Calculated properties

formula	case	functional	result
iPrOH adsorbed on W(110), with half a layer of O in threefold hollows (2×1)	adsorbed without dissociation, 0.88/nm²	vdW-DF2	shortest bond from adsorbate O to surface W 2.32 Å
HCOOH(ads) on bare monoclinic-phase WO3(001)	adsorbed without dissociation, 0.92/nm²	r2SCAN+rVV10	shortest bond from adsorbate O to surface W 2.22 Å; shortest hydrogen bond (O-H···O, from the adsorbate's H to the acceptor) 1.67 Å; largest change in C-O bond length on adsorption -0.048 Å; largest change in O-H bond length on adsorption 0.029 Å; largest change in C-H bond length on adsorption -0.006 Å
H2O adsorbed at the bare WC(0001) surface terminated by W atoms	adsorbed without dissociation, 1.14/nm²	RPBE	shortest bond from adsorbate O to surface W 2.38 Å